Simulation summary

Crystal	Space group	Case	Theory	Result	experimental value
La$_4$O$_4$TeF$_2$	#139	-	DFT-r2SCAN	bulk modulus 89 GPa	-
SrLaMgSbO$_6$	#4	(011) facet	DFT-r2SCAN	surface energy 1.42 J/m2	-
SiP	#160	-	DFT-r2SCAN	density 2.29 g/cm³; cohesive energy 4.21 eV/atom	SiP (Cmc21): density = 2.4 g/cm³ (powder)
Sr$_5$CuIr$_4$O$_{18}$	#1	-	DFT-HSE06	calculated least direct gap 1.99 eV	-